DFT results

crystal & space group & system & method & volume change on inserting one Ne atom [Å3] & change in total cell magnetisation on addition of one neon atom [μ_B] \\
\hline
ε-Ag₃Sn & - & Neᵢ center & DFT (r2SCAN) & 30.2 & 0.00 \\
rhombohedral Fe-Pt compound Fe₇Pt₆ & R-3m & Neᵢ center & DFT (r2SCAN) & 25.6 & 2.3 \\